DFT results

With r2SCAN meta-GGA, we obtain for a Zn-for-Si substitution in beta-silicon nitride (spin-polarized, total moment 1 μB at charge state +1 and 2 μB at charge state 0) (remark: the spin is unsure; a lower electronic state was found; one vibration describes it poorly; the carrier changes its orbital on the way; one charge would lose its carrier to a band; from an extrapolated curve; such barriers missed their lab check, and real ones can be far lower) a classical capture barrier from the configuration-coordinate curves (hole capture at charge 0) of 1.33 eV and a Marcus capture barrier (hole capture at charge 0) of 1.53 eV.